Relaxed structures from a DFT study of In on Ga's site next to a vacancy of Ga in GaN (P63mc)

They can include metastable forms and reference structures, such as a clean host or a free molecule. Learned potentials proposed many of the starting structures, and made any amorphous part.

A periodic cell (Ga76InN78, charge -1, net moment 2 μB), relaxed in HSE06:
155
Lattice="11.1438 -2.7574 5.1846 -1.592 -8.2721 10.3692 6.3679 -5.5148 -10.3692" pbc="T T T"
N 7.96 -6.589 -8.474
Ga 6.359 -7.38 -7.782
N 6.365 -7.356 -5.826
N 9.546 -7.357 -5.83
N 12.72 -7.35 -5.826
N 4.753 -4.604 -5.809
Ga 6.375 -9.19 -5.193
Ga 4.776 -6.432 -5.184
Ga 7.955 -6.432 -5.182
Ga 11.127 -6.432 -5.19
N 6.376 -9.196 -3.245
N 9.559 -9.191 -3.236
N 12.734 -9.192 -3.231
N 15.917 -9.192 -3.22
N 4.779 -6.444 -3.225
N 7.952 -6.446 -3.222
N 11.121 -6.433 -3.235
N 3.183 -3.682 -3.23
N 6.356 -3.674 -3.226
Ga 4.788 -10.13 -2.629
Ga 7.966 -10.113 -2.601
Ga 11.145 -10.115 -2.594
Ga 14.328 -10.108 -2.591
Ga 6.367 -7.365 -2.586
Ga 9.542 -7.356 -2.591
Ga 12.704 -7.355 -2.586
Ga 15.884 -7.319 -2.607
Ga 4.775 -4.601 -2.593
Ga 7.95 -4.598 -2.609
N 6.509 -12.948 -0.656
N 7.982 -10.102 -0.655
N 4.773 -9.862 -0.714
N 3.219 -1.888 -0.651
N 11.156 -10.111 -0.639
N 14.329 -10.114 -0.638
N 6.38 -7.36 -0.631
N 9.556 -7.353 -0.637
N 12.727 -7.355 -0.634
N 3.176 -7.347 -0.636
N 4.789 -4.618 -0.637
N 7.963 -4.599 -0.647
N 11.147 -4.598 -0.642
Ga 7.978 -11.964 -0.046
Ga 11.167 -11.952 0
Ga 14.337 -11.95 -0.007
Ga 6.418 -9.203 0.031
Ga 9.564 -9.194 -0.001
Ga 12.741 -9.192 0.002
Ga 4.783 -6.449 0.003
Ga 7.966 -6.432 -0.001
Ga 11.143 -6.433 0.002
Ga 14.322 -6.436 0.004
Ga 3.199 -3.696 -0.001
Ga 6.372 -3.681 -0.006
Ga 9.553 -3.683 -0.014
Ga 1.613 -0.925 -0.047
N 9.555 -14.707 1.948
N 14.339 -11.953 1.945
N 8.096 -11.874 1.897
N 4.568 -11.83 1.936
N 9.556 -3.682 1.936
N 11.182 -11.946 1.956
N 6.373 -9.194 1.968
N 9.575 -9.167 1.953
N 12.745 -9.192 1.956
N 3.141 -9.144 1.968
N 1.581 -6.425 1.952
N 4.782 -6.442 1.957
N 7.964 -6.431 1.955
N 11.149 -6.432 1.952
N 3.202 -3.709 1.953
N 6.377 -3.677 1.953
In 6.284 -12.82 2.435
Ga 9.581 -12.862 2.581
Ga 12.755 -12.871 2.592
Ga 4.73 -10.099 2.579
Ga 7.986 -10.092 2.59
Ga 11.152 -10.109 2.589
Ga 14.333 -10.117 2.595
Ga 6.373 -7.358 2.595
Ga 12.739 -7.353 2.592
Ga 3.174 -7.329 2.601
Ga 9.561 -7.342 2.593
Ga 1.592 -4.592 2.587
Ga 4.79 -4.606 2.592
Ga 7.969 -4.592 2.594
Ga 11.15 -4.593 2.583
Ga 3.193 -1.865 2.579
Ga 6.372 -1.836 2.586
N 14.105 -15.745 4.466
N 9.55 -12.867 4.542
N 12.729 -12.863 4.549
N 7.961 -10.109 4.548
N 11.141 -10.109 4.546
N 6.371 -7.352 4.548
N 9.553 -7.355 4.547
N 12.738 -7.357 4.546
N 3.183 -7.342 4.55
N 1.597 -4.593 4.54
N 4.784 -4.596 4.546
N 7.963 -4.602 4.55
N 11.143 -4.613 4.529
N 6.361 -12.867 4.627
N 1.59 -10.109 4.552
N 4.77 -10.089 4.561
Ga 12.699 -14.676 5.221
Ga 7.951 -11.95 5.188
Ga 4.758 -11.941 5.173
Ga 11.131 -11.944 5.185
Ga 14.286 -11.938 5.225
Ga 3.182 -9.184 5.188
Ga 6.363 -9.194 5.183
Ga 9.548 -9.192 5.184
Ga 12.73 -9.187 5.186
Ga 1.591 -6.43 5.19
Ga 4.779 -6.433 5.185
Ga 7.961 -6.439 5.186
Ga 11.148 -6.438 5.183
Ga 3.189 -3.677 5.18
Ga 6.374 -3.674 5.184
Ga 9.58 -3.711 5.212
N 7.959 -11.947 7.148
N 11.131 -11.944 7.137
N 3.181 -9.189 7.138
N 6.368 -9.193 7.142
N 9.545 -9.198 7.138
N 11.129 -6.46 7.136
N 1.599 -6.428 7.128
N 4.782 -6.434 7.134
N 7.96 -6.435 7.14
N 12.668 -14.694 7.151
Ga 9.545 -12.868 7.776
Ga 12.722 -12.861 7.788
Ga 1.592 -10.112 7.777
Ga 4.77 -10.111 7.774
Ga 7.956 -10.114 7.778
Ga 11.14 -10.109 7.776
Ga 0.019 -7.362 7.85
Ga 3.185 -7.352 7.777
Ga 6.368 -7.355 7.774
Ga 9.545 -7.365 7.777
N 4.786 -10.117 9.729
N 7.967 -10.111 9.733
N 11.148 -10.111 9.726
N 3.245 -7.358 9.718
N 6.389 -7.355 9.725
N 9.56 -7.359 9.731
Ga 11.144 -11.947 10.375
Ga 3.184 -9.191 10.354
Ga 6.369 -9.191 10.359
Ga 9.562 -9.198 10.371
N 11.144 -11.955 12.313
N 6.372 -9.189 12.312
N 9.567 -9.202 12.328
Ga 7.977 -10.109 12.921

A periodic cell (Ga76InN78, charge -2, net moment 1 μB), relaxed in HSE06:
155
Lattice="11.1438 -2.7574 5.1846 -1.592 -8.2721 10.3692 6.3679 -5.5148 -10.3692" pbc="T T T"
N 7.963 -6.599 -8.472
Ga 6.358 -7.381 -7.779
N 6.363 -7.354 -5.826
N 9.548 -7.357 -5.829
N 12.723 -7.346 -5.825
N 4.741 -4.612 -5.79
Ga 6.371 -9.19 -5.185
Ga 4.772 -6.438 -5.173
Ga 7.953 -6.435 -5.174
Ga 11.129 -6.428 -5.191
N 6.381 -9.193 -3.254
N 9.559 -9.189 -3.237
N 12.732 -9.191 -3.231
N 15.913 -9.198 -3.218
N 4.777 -6.447 -3.22
N 7.951 -6.445 -3.218
N 11.12 -6.43 -3.235
N 3.18 -3.679 -3.226
N 6.355 -3.673 -3.23
Ga 7.957 -10.109 -2.598
Ga 11.142 -10.113 -2.593
Ga 14.324 -10.111 -2.591
Ga 6.364 -7.375 -2.569
Ga 9.539 -7.355 -2.589
Ga 12.705 -7.352 -2.587
Ga 15.878 -7.328 -2.588
Ga 4.775 -4.604 -2.594
Ga 7.949 -4.597 -2.61
Ga 4.785 -10.105 -2.54
N 6.532 -12.974 -0.661
N 7.975 -10.097 -0.656
N 4.765 -9.939 -0.699
N 11.152 -10.106 -0.639
N 14.325 -10.114 -0.641
N 12.725 -7.353 -0.635
N 3.156 -7.322 -0.632
N 6.396 -7.34 -0.624
N 9.559 -7.348 -0.637
N 4.791 -4.616 -0.638
N 7.969 -4.588 -0.647
N 11.148 -4.594 -0.643
N 3.225 -1.896 -0.65
Ga 7.968 -11.955 -0.05
Ga 14.337 -11.951 0
Ga 11.166 -11.948 0
Ga 3.22 -9.205 -0.005
Ga 6.332 -9.237 -0.012
Ga 9.547 -9.192 -0.004
Ga 12.739 -9.191 0.004
Ga 4.782 -6.462 -0.01
Ga 7.963 -6.428 -0.002
Ga 11.142 -6.431 0.002
Ga 14.318 -6.433 0.008
Ga 3.201 -3.702 -0.003
Ga 6.372 -3.68 -0.008
Ga 1.619 -0.934 -0.045
N 9.556 -14.706 1.948
N 8.097 -11.873 1.896
N 14.329 -11.948 1.933
N 9.556 -3.674 1.937
N 4.572 -11.861 2.005
N 11.179 -11.943 1.954
N 6.368 -9.194 1.959
N 9.571 -9.165 1.951
N 12.742 -9.188 1.955
N 3.144 -9.146 1.956
N 1.576 -6.423 1.954
N 4.781 -6.441 1.953
N 7.965 -6.424 1.958
N 11.148 -6.428 1.952
N 3.203 -3.711 1.953
N 6.376 -3.674 1.953
In 6.293 -12.829 2.443
Ga 9.582 -12.858 2.581
Ga 12.761 -12.864 2.595
Ga 4.73 -10.108 2.556
Ga 7.974 -10.086 2.577
Ga 11.15 -10.106 2.587
Ga 14.332 -10.125 2.609
Ga 6.371 -7.366 2.58
Ga 12.737 -7.352 2.595
Ga 3.173 -7.338 2.587
Ga 9.558 -7.34 2.59
Ga 1.59 -4.593 2.587
Ga 4.792 -4.61 2.588
Ga 7.971 -4.587 2.593
Ga 11.149 -4.587 2.582
Ga 3.196 -1.869 2.58
Ga 6.376 -1.831 2.587
N 14.098 -15.749 4.46
N 9.552 -12.863 4.543
N 12.729 -12.854 4.547
N 1.589 -10.108 4.549
N 7.957 -10.108 4.542
N 11.135 -10.104 4.543
N 6.369 -7.351 4.542
N 9.549 -7.353 4.545
N 3.181 -7.34 4.544
N 12.73 -7.349 4.547
N 1.596 -4.591 4.537
N 4.784 -4.594 4.544
N 7.962 -4.599 4.55
N 11.141 -4.611 4.529
N 6.368 -12.871 4.639
N 4.768 -10.086 4.56
Ga 12.71 -14.661 5.217
Ga 4.756 -11.941 5.159
Ga 7.953 -11.948 5.189
Ga 11.143 -11.94 5.182
Ga 3.183 -9.183 5.183
Ga 6.358 -9.194 5.176
Ga 9.543 -9.192 5.179
Ga 12.728 -9.185 5.185
Ga 1.59 -6.428 5.189
Ga 4.777 -6.434 5.179
Ga 7.956 -6.438 5.18
Ga 11.144 -6.434 5.182
Ga 3.187 -3.677 5.181
Ga 6.373 -3.669 5.183
Ga 9.581 -3.706 5.214
N 7.96 -11.944 7.149
N 11.131 -11.942 7.137
N 3.179 -9.186 7.137
N 6.367 -9.192 7.138
N 9.542 -9.196 7.133
N 11.127 -6.459 7.134
N 1.598 -6.426 7.125
N 4.779 -6.432 7.13
N 7.956 -6.436 7.134
N 12.67 -14.695 7.151
Ga 9.547 -12.865 7.775
Ga 12.733 -12.856 7.777
Ga 1.59 -10.108 7.779
Ga 4.768 -10.112 7.77
Ga 7.955 -10.11 7.779
Ga 11.138 -10.107 7.774
Ga 6.364 -7.355 7.771
Ga 9.543 -7.364 7.775
Ga 3.179 -7.349 7.778
Ga 0.006 -7.35 7.854
N 4.786 -10.114 9.727
N 7.969 -10.104 9.731
N 11.146 -10.107 9.723
N 3.247 -7.355 9.718
N 6.387 -7.353 9.719
N 9.558 -7.355 9.722
Ga 7.963 -11.946 10.356
Ga 11.146 -11.942 10.374
Ga 3.183 -9.188 10.353
Ga 6.369 -9.187 10.359
Ga 9.564 -9.186 10.382
N 11.143 -11.952 12.312
N 6.371 -9.186 12.309
N 9.568 -9.188 12.322
Ga 7.987 -10.092 12.921

A periodic cell (Ga76InN78, charge -3), relaxed in HSE06:
155
Lattice="11.1438 -2.7574 5.1846 -1.592 -8.2721 10.3692 6.3679 -5.5148 -10.3692" pbc="T T T"
N 7.963 -6.604 -8.471
Ga 6.348 -7.377 -7.786
N 6.359 -7.356 -5.826
N 9.536 -7.359 -5.825
N 12.689 -7.345 -5.818
N 4.738 -4.616 -5.79
Ga 6.37 -9.191 -5.182
Ga 4.77 -6.439 -5.174
Ga 7.948 -6.438 -5.171
Ga 11.126 -6.433 -5.188
N 6.383 -9.194 -3.251
N 9.561 -9.19 -3.233
N 12.733 -9.193 -3.231
N 15.912 -9.2 -3.224
N 4.778 -6.45 -3.216
N 7.95 -6.448 -3.213
N 11.118 -6.431 -3.229
N 3.181 -3.68 -3.223
N 6.355 -3.675 -3.235
Ga 7.958 -10.11 -2.595
Ga 11.147 -10.113 -2.593
Ga 14.332 -10.109 -2.598
Ga 6.363 -7.379 -2.563
Ga 9.54 -7.355 -2.584
Ga 12.713 -7.35 -2.596
Ga 15.882 -7.329 -2.611
Ga 4.777 -4.605 -2.593
Ga 7.949 -4.597 -2.61
Ga 4.785 -10.123 -2.531
N 6.568 -12.98 -0.66
N 7.983 -10.094 -0.651
N 4.782 -9.904 -0.7
N 11.156 -10.107 -0.636
N 14.326 -10.118 -0.641
N 12.726 -7.354 -0.635
N 3.156 -7.324 -0.626
N 6.404 -7.33 -0.619
N 9.562 -7.346 -0.632
N 4.793 -4.618 -0.636
N 7.971 -4.585 -0.649
N 11.151 -4.594 -0.642
N 3.224 -1.898 -0.644
Ga 7.984 -11.954 -0.045
Ga 14.341 -11.954 0.005
Ga 11.177 -11.95 0.006
Ga 3.22 -9.223 -0.003
Ga 6.343 -9.227 -0.004
Ga 9.554 -9.19 0.001
Ga 12.744 -9.191 0.004
Ga 4.783 -6.465 -0.006
Ga 7.969 -6.419 0.005
Ga 11.146 -6.429 0.005
Ga 14.321 -6.435 0.007
Ga 3.201 -3.704 0
Ga 6.375 -3.68 -0.002
Ga 1.606 -0.933 -0.046
N 14.333 -11.951 1.936
N 8.109 -11.871 1.901
N 9.56 -3.683 1.93
N 9.555 -14.708 1.951
N 11.185 -11.942 1.958
N 6.377 -9.187 1.967
N 9.577 -9.164 1.956
N 12.747 -9.19 1.958
N 3.148 -9.147 1.961
N 1.577 -6.424 1.958
N 4.783 -6.442 1.958
N 7.968 -6.423 1.961
N 11.152 -6.431 1.955
N 3.204 -3.714 1.956
N 6.379 -3.675 1.956
N 4.598 -11.85 2.08
In 6.309 -12.835 2.447
Ga 9.59 -12.862 2.586
Ga 12.766 -12.875 2.602
Ga 4.738 -10.095 2.573
Ga 7.979 -10.086 2.584
Ga 11.155 -10.109 2.593
Ga 14.335 -10.133 2.615
Ga 6.377 -7.361 2.588
Ga 12.739 -7.353 2.6
Ga 3.174 -7.34 2.59
Ga 9.56 -7.337 2.595
Ga 1.59 -4.593 2.59
Ga 4.797 -4.609 2.594
Ga 7.981 -4.579 2.612
Ga 11.143 -4.583 2.588
Ga 3.196 -1.87 2.584
Ga 6.386 -1.83 2.605
N 14.147 -15.726 4.48
N 9.551 -12.863 4.548
N 1.59 -10.109 4.549
N 7.958 -10.11 4.549
N 11.137 -10.111 4.549
N 6.365 -7.361 4.549
N 9.55 -7.361 4.549
N 3.179 -7.34 4.548
N 1.595 -4.592 4.54
N 4.781 -4.598 4.549
N 11.136 -4.612 4.531
N 6.374 -12.876 4.649
N 12.731 -12.864 4.55
N 4.767 -10.077 4.578
N 12.728 -7.35 4.552
N 7.949 -4.633 4.558
Ga 4.755 -11.943 5.143
Ga 12.772 -14.721 5.178
Ga 7.957 -11.951 5.194
Ga 11.154 -11.957 5.183
Ga 3.179 -9.182 5.189
Ga 6.36 -9.196 5.186
Ga 9.548 -9.197 5.183
Ga 12.729 -9.187 5.188
Ga 1.588 -6.429 5.194
Ga 4.778 -6.434 5.182
Ga 7.955 -6.442 5.185
Ga 11.138 -6.425 5.183
Ga 3.189 -3.678 5.183
Ga 6.385 -3.665 5.175
Ga 9.563 -3.63 5.176
N 12.673 -14.698 7.143
N 11.134 -11.944 7.14
N 3.178 -9.186 7.143
N 6.369 -9.194 7.145
N 9.545 -9.2 7.136
N 11.127 -6.462 7.137
N 1.598 -6.426 7.13
N 4.78 -6.435 7.134
N 7.957 -6.443 7.141
N 7.962 -11.944 7.153
Ga 9.55 -12.867 7.779
Ga 12.737 -12.869 7.77
Ga 1.586 -10.107 7.786
Ga 4.768 -10.115 7.772
Ga 7.958 -10.112 7.785
Ga 11.14 -10.111 7.779
Ga 6.367 -7.356 7.777
Ga 9.544 -7.367 7.78
Ga 3.178 -7.349 7.784
Ga -0.007 -7.346 7.863
N 4.786 -10.116 9.727
N 7.97 -10.104 9.73
N 11.145 -10.108 9.727
N 3.261 -7.356 9.722
N 6.392 -7.355 9.721
N 9.56 -7.359 9.726
Ga 7.965 -11.943 10.367
Ga 11.147 -11.944 10.379
Ga 3.183 -9.19 10.358
Ga 6.372 -9.191 10.371
Ga 9.558 -9.192 10.4
N 11.144 -11.952 12.315
N 6.366 -9.182 12.303
N 9.56 -9.195 12.327
Ga 7.971 -10.104 13.018
